| crystal | system | method | remark | quadrupole coupling eQVzz/h of ⁸⁷Sr [MHz] | net spin on the atom (in its Voronoi cell) [electrons] |
|---|---|---|---|---|---|
| baddeleyite-type HfO₂ | lithium in an interstitial position paired with strontium incorporated on the hafnium sublattice, charge 0, spin 1/2, about C1 symmetry, nucleus: Sr with 7 O at 2.27 to 2.52 Å, part of the defect, 4.43 Å from the atom with the most spin | PBEsol on HSE06 geometries | this charge is never the stable one | 79.1 | 0.011 |